With PET-OMat-S (machine-learned potential), we obtain for orthorhombic B4Co4Fe2NiPt (Amm2) (remark: doubtful: the cell and its end members may not have kept one structure) an energy of mixing from FeCo2NiB2 and FeCo2PtB2 in the Fmm2 structure of -2.069 meV/atom.